rhombohedral calcium magnesium telluride (CaMgTe2) (R-3m) was studied in PET-OMAD-S (machine-learned potential), where its C44 equals 31.37 GPa, its ν_VRH equals 0.247, its polycrystalline longitudinal sound velocity equals 4.231 km/s, its shear sound speed (polycrystalline) equals 2.451 km/s and its Debye temperature from elastic constants equals 265.8 K.
Within PET-OMat-S (machine-learned potential), hexagonal Hf4CuN2S (P-6m2) is found to have a C44 of 90.26 GPa, a ν_VRH of 0.282, a polycrystalline longitudinal sound velocity of 4.724 km/s, a shear sound speed (polycrystalline) of 2.604 km/s and a Debye temperature from elastic constants of 352.8 K.
Within PET-OMAD-S (machine-learned potential), tetragonal intermetallic Ti2MoAl (P4_2/mmc) is found to have a C44 of 49.33 GPa, a ν_VRH of 0.311, a polycrystalline longitudinal sound velocity of 6.125 km/s, a shear sound speed (polycrystalline) of 3.205 km/s and a Debye temperature from elastic constants of 428.2 K.
Within MACE-MPA-0 (machine-learned potential), rhombohedral Ca2BiSbO6 (R-3) is found to have a C44 of 55.50 GPa, a ν_VRH of 0.294, a polycrystalline longitudinal sound velocity of 5.812 km/s, a shear sound speed (polycrystalline) of 3.139 km/s and a Debye temperature from elastic constants of 427.7 K.
Within PET-MAD-S 1.6 (machine-learned potential), hexagonal potassium indium silicide (KInSi) (P-6m2) is found to have a C44 of 12.43 GPa, a ν_VRH of 0.224, a polycrystalline longitudinal sound velocity of 4.422 km/s, a shear sound speed (polycrystalline) of 2.636 km/s and a Debye temperature from elastic constants of 276.7 K.
Within MACE-MPA-0+D3(BJ) (machine-learned potential), rhombohedral Hg6MgS2Se5 (R3m) is found to have a C44 of 9.08 GPa, a ν_VRH of 0.391, a polycrystalline longitudinal sound velocity of 2.956 km/s, a shear sound speed (polycrystalline) of 1.251 km/s and a Debye temperature from elastic constants of 138.5 K.
Within PET-MAD-S 1.6 (machine-learned potential), TiCu4 (I4/m) is found to have a C44 of 96.23 GPa, a ν_VRH of 0.312, a polycrystalline longitudinal sound velocity of 5.313 km/s, a shear sound speed (polycrystalline) of 2.776 km/s and a Debye temperature from elastic constants of 400.5 K.
Within PET-OMat-S (machine-learned potential), trigonal MoTaCN (P31m) is found to have a C44 of 161.2 GPa, a ν_VRH of 0.284, a polycrystalline longitudinal sound velocity of 6.697 km/s, a shear sound speed (polycrystalline) of 3.680 km/s and a Debye temperature from elastic constants of 543.1 K.
Within PET-OMAD-S (machine-learned potential), tetragonal LaIr2SiAs (I4mm) is found to have a C44 of 78.43 GPa, a ν_VRH of 0.263, a polycrystalline longitudinal sound velocity of 4.703 km/s, a shear sound speed (polycrystalline) of 2.666 km/s and a Debye temperature from elastic constants of 339.0 K.
Within PET-MAD-S 1.6 (machine-learned potential), InAg6Al (P4/mmm) is found to have a C44 of 36.47 GPa, a ν_VRH of 0.391, a polycrystalline longitudinal sound velocity of 3.353 km/s, a shear sound speed (polycrystalline) of 1.417 km/s and a Debye temperature from elastic constants of 183.3 K.
Within PET-MAD-S 1.6 (machine-learned potential), HgInAlTe4 (I-4) is found to have a C44 of 23.26 GPa, a ν_VRH of 0.268, a polycrystalline longitudinal sound velocity of 2.830 km/s, a shear sound speed (polycrystalline) of 1.593 km/s and a Debye temperature from elastic constants of 161.5 K.
HgCd3ZnTe5 (R3m) was studied in PET-OMat-S (machine-learned potential), where its C44 equals 12.97 GPa, its ν_VRH equals 0.318, its polycrystalline longitudinal sound velocity equals 3.041 km/s, its shear sound speed (polycrystalline) equals 1.571 km/s and its Debye temperature from elastic constants equals 159.9 K.